Computed values

r2SCAN with HSE06 band edges gives interstitial Fe in wurtzite AlN (space group P63mc) (in the growth that favours it most) a charge-state +3 formation energy (EF at the VB maximum) of 0.29 eV, a charge-state +2 formation energy (EF at the VB maximum) of 0.75 eV, a charge-state +1 formation energy (EF at the VB maximum) of 3.18 eV, a charge-state 0 formation energy (EF at the VB maximum) of 6.99 eV, a charge-state -1 formation energy (EF at the VB maximum) of 12.50 eV and a charge-state -2 formation energy (EF at the VB maximum) of 18.52 eV. r2SCAN with HSE06 band edges gives a N(O) center in Y₃ScO₆ (space group Ia3̄, No. 206) (remark: further charges may be stable) an E(3+/2+) - E_VBM of 1.36 eV, an E_CBM - E(3+/2+) of 4.01 eV, an E(2+/0) - E_VBM of 1.56 eV, an E_CBM - E(2+/0) of 3.80 eV, an acceptor ionization energy (0/-) of 2.38 eV and an E_CBM - E(0/-) of 2.99 eV.